Compound & Space group & Functional & Magnetic moment per atom [μ_B/atom] \\
\hline
ordered SCl$_{2}$I & C2/m, no. 12 & rev-vdW-DF2 & 0.00 \\